NaAgCdGeO4 (I-4, #82)
functional: DFT (r2SCAN)
calculated band gap: 1.0 eV